Simulation summary

GGA-PBE run on ordered Zr0.5Ti0.5Si, (010) surface slab, about 14 Å thick (on the ordered crystal's own axes), with Nb for the outermost Zr finished: work function = 3.4 eV
GGA-PBEsol run on Heusler VMn2Al [Fm-3m], Zn substituting for Al, 1 in 8 (remark: doubtful) finished: density of states within about 0.4 eV of the Fermi level = 0.690 states/eV per atom, spin polarisation near the Fermi level = -73.64 %, net spin moment of the cell = 16.75 μB, largest spin moment on one atom = 1.459 μB
GGA-PBEsol run on Au2CuSn3 [R-3c], (11-20) slab, 7.4 Å film finished: mean distance to the nearest neighbour = 2.647 Å, distance between the film's outermost nuclei = 5.790 Å, shortest distance between two atoms = 2.593 Å
GGA-PBEsol run on Fe2SeTe [P-6m2] finished: density of states within about 0.2 eV of the Fermi level = 1.002 states/eV per atom, spin polarisation near the Fermi level = -25.90 %, largest spin moment on one atom = 1.660 μB
r²SCAN run on CuPt-type GaAs0.5Sb0.5, Al-on-Ga substitution (next to 3 As and 1 Sb), 1 in 14 finished: density of states within about 0.4 eV of the Fermi level = 0.018 states/eV per atom
GGA-PBE run on LiCuCl2 [P3m1] finished: static dielectric constant = 6
GGA-PBE run on NaS2 [I-42d], neutral vacancy on the Na sublattice (4-fold site), 24-atom cell, Na-rich finished: formation energy = 2.7 eV
PET-MAD-S 1.6 (machine-learned potential) run on ordered Cd0.8Zn0.2Te [Imm2] finished: shear modulus (Hill average) = 14.32 GPa, Young's modulus (Hill average) = 38.31 GPa